Calculated properties

Crystal	Symmetry	System	Functional	Remark	Mean electron mass [electron masses]
C8H12O4	P-1	-	optB88-vdW	doubtful	4.66
GeSb2Te4	-	nanosheet, uniaxially strained by -2% along a shortest lattice vector	LDA	-	0.14
LaAlGeN2O2	P3m1	-	PBEsol	-	0.43
LaYO3	Imma	+2% biaxial strain in the (100) plane	mBJ	doubtful	4.45
CsHgN3O6	R3	-4.5% biaxial strain in the (0001) plane	PBEsol	doubtful: two programs disagree under PBEsol	0.41
In2GaAl2As5	I-4m2	-	r2SCAN	-	0.07
Na2SiMoN4	I-4	-	LDA	-	1.76
GaSBr	Amm2	-	rev-vdW-DF2	-	0.27